r²SCAN predicts that W10Ge10Si9 in P-4 has a magnetization M of 0.00 Bohr magnetons per atom.
r²SCAN+rVV10 gives BaAg2SiSe4 in I-42m an enthalpy of formation of -0.92 eV/atom.
r²SCAN predicts that Ag2Hg2SiSe3S2 in C2 has a K0 of 42 GPa.
r²SCAN predicts that barium orthotellurate in P21/c has a V/N of 17.1 Å^3/atom.
r²SCAN+rVV10 gives BaCd4Al12Se9S12 in Pmn21 a crystallographic density Dx of 3.66 g/cm³, an E_hull (compound itself excluded from the hull) of 45 meV per atom and a cohesive energy Ec of 4.11 eV/atom.
r²SCAN predicts that Ba2SrH4Cl2 in I4/mmm has a V/N of 21.2 Å^3/atom.
r²SCAN+rVV10 predicts that Li2NdCuOSeS in P4/nmm has a crystallographic density Dx of 5.01 g/cm³ and an E_hull (compound itself excluded from the hull) of 60 meV per atom.
Boltzmann transport with scattering in proportion to the density of states (r²SCAN's bands fitted to HSE06's, with spin-orbit coupling) predicts that hafnium aluminum carbide (HfAl4C4) in P-3m1 (temperature: 300, bands: hse06, doping: 20) has a Seebeck coefficient at 300 K and an electron concentration of 10²⁰ cm⁻³ with a scattering rate proportional to the density of states of -98 uV/K and a p-type Seebeck coefficient S (10²⁰ cm⁻³, 300 K, DOS-proportional scattering) of 176 uV/K.
r²SCAN+rVV10 gives barium mercury zinc telluride (BaHg3ZnTe5) in P212121 an average surface energy of the equilibrium crystal shape of 0.35 J/m2, a fractional area of the dominant set of symmetry-equivalent faces on the Wulff polyhedron of 28 %, a flatness of the Wulff polyhedron of 1, an elongation ratio of the Wulff shape of 1.01, a Wulff crystal sphericity of 0.94 and a formation energy ΔEf for a 5 nm crystallite of -0.499 eV/atom.
r²SCAN predicts that a (211) slab of lanthanum titanium oxide (La2Ti3O9) in I23 has an E_surf of 0.97 J/m2.
HSE06 predicts that hafnium oxide in C2/m has a theoretical energy band gap of 6.59 eV. In the lab, HfO2 (monoclinic, P21/c) shows a band gap of 5.7 eV.
r²SCAN predicts that niobium cobalt germanide (Nb13Co11Ge12) in Pm has a crystallographic density Dx of 8.79 g/cm³, an E_hull (compound itself excluded from the hull) of 131 meV per atom, a cohesive energy Ec of 5.44 eV/atom and a N(EF) of 0.42 per eV per atom.